crystal, system, method, result
aqueous [VO(C6H5O2)(OH)(H2O)2]⁺, "distorted octahedral, singlet, ligand bound by 1 phenolic O and 1 phenolic OH, protonated at coordinated phenolic O; ligand, in any protonation state: catecholate", ωB97M-V/SMD//B3LYP-D4 with no outer waters, intrinsic atomic orbital charge on V 1.47 e; intrinsic atomic orbital charge on the catecholate ligand -0.22 e; intrinsic atomic orbital charge on the hydroxide ligand -0.29 e; mean intrinsic atomic orbital charge per water ligand 0.21 e; intrinsic atomic orbital charge on the oxo ligand -0.37 e; intrinsic atomic orbital charge on the most positive H 0.452 e
aqueous [VO4]³⁻, "tetrahedral, singlet", ωB97M-V/SMD//B3LYP-D4 with no outer waters, intrinsic atomic orbital charge on V 1.31 e; mean intrinsic atomic orbital charge per oxo ligand -1.08 e
VCl(H₂O)₅²⁺ (aq), "geometry: octahedral, multiplicity: 3", ωB97M-V/SMD//B3LYP-D4 with no outer waters, intrinsic atomic orbital charge on V 1.47 e; intrinsic atomic orbital charge on the Cl ligand -0.54 e; mean intrinsic atomic orbital charge per water ligand 0.22 e; intrinsic atomic orbital charge on the most positive H 0.459 e; spin population on V 1.97
[VO(H₃SiO₄)(OH)₂] species in an aqueous medium, "tetrahedral, singlet, ligand bound by 1 O, protonated at O ×3; ligand, in any protonation state: silicate", ωB97M-V/SMD//B3LYP-D4 with no outer waters, intrinsic atomic orbital charge on V 1.52 e; intrinsic atomic orbital charge on the H3SiO4 ligand -0.40 e; mean intrinsic atomic orbital charge per hydroxide ligand -0.31 e; intrinsic atomic orbital charge on the oxo ligand -0.50 e; intrinsic atomic orbital charge on the most positive H 0.431 e